Computed values

r²SCAN run on tetragonal Ta4Co5Sb5 (I-4), iron-on-cobalt substitution (7-fold site), sublattice concentration 1/10 finished: net spin moment of the cell = 1 μB, largest spin moment on one atom = 1.294 μB
HSE12s run on WV2O6 (P42/mnm), Sn substituting for V, 1 in 8 finished: net spin moment of the cell = 15 μB, largest spin moment on one atom = 1.690 μB
PBEsol+SOC run on orthorhombic Ag3PSe4 (Pmn2_1), chromium-on-silver substitution (site 2 of 2), sublattice concentration 1/12 finished: net spin moment of the cell = 4.923 μB, largest spin moment on one atom = 3.801 μB, largest orbital moment on one atom, in size = 0.010 μB
LDA run on keatite (SiO2) (P43212), Ir substituting for Si (site 1 of 2), 1 in 12 (remark: doubtful: the run may have ended in a false, metastable or unconverged electronic or spin state) finished: net spin moment of the cell = 1 μB, largest spin moment on one atom = 0.606 μB
GGA-PBEsol run on triclinic Zr2TiGeO8 (P1), neutral zirconium vacancy defect (site 1 of 2), 36-atom supercell finished: net spin moment of the cell = 4 μB, largest spin moment on one atom = 0.955 μB
LDA run on CuBC4N4 (P-43m), Pb substituting for B, 1 in 4 (remark: doubtful) finished: net spin moment of the cell = 0.426 μB, largest spin moment on one atom = 0.090 μB
r²SCAN run on Hf3Ti2S10, chlorine-on-sulfur substitution (site 3 of 5) in a sheet, sublattice concentration 1/20 (remark: doubtful) finished: net spin moment of the cell = 0.333 μB, largest spin moment on one atom = 0.205 μB
GGA-PBEsol run on rhombohedral Co5Pd2Ni (R3m), aluminum-on-cobalt substitution (site 2 of 5), doped with 5% aluminum (remark: doubtful: differences from other cells or methods may come from unequal k-meshes, smearings or other settings) finished: net spin moment of the cell = 36.05 μB
GGA-PBEsol run on monoclinic La2NiPtO6 (C2/m), neutral hydrogen at an interstitial site, 30-atom supercell (remark: not the ground state) finished: net spin moment of the cell = 5 μB, largest spin moment on one atom = 1.301 μB
vdW-DF2 run on CrTiHfN3 (P3m1), neutral Hf vacancy, 24-atom cell (remark: not the ground state; doubtful) finished: net spin moment of the cell = 9.982 μB
BEEF-vdW run on scheelite-type YVO4, lanthanum-on-vanadium substitution, sublattice concentration 1/4 finished: net spin moment of the cell = 2 μB, largest spin moment on one atom = 0.458 μB
r2SCAN+rVV10 run on triclinic Fe3Al2Si3 (P-1), bromine-on-silicon substitution (6-fold site), sublattice concentration 1/12 (remark: doubtful) finished: net spin moment of the cell = 1 μB, largest spin moment on one atom = 1.396 μB